Calculated properties

Mn3WO8 (P2, #3) was studied in DFT-r2SCAN (remark: not the ground state), where its ⟨d⟩ from the W site to its 6 NNs equals 1.930 Å.
W3Hf2Ta3C8 (P2/m) was studied in DFT-PBEsol, where its ⟨d⟩ from the W site to its 6 NNs equals 2.189 Å.